Al3W8C (P422, no. 89) was studied in PBEsol (remark: doubtful: the cell and its end members may not have kept one structure), where its alloy formation enthalpy from the I4/mcm parent compounds W2Al and W2C equals 65.29 meV atom⁻¹.
Within HSE06, AlW4C (I422, no. 97) (remark: doubtful: the cell and its end members may not have kept one structure) is found to have an alloy formation enthalpy from the I4/mcm parent compounds W2Al and W2C of 192.5 meV atom⁻¹.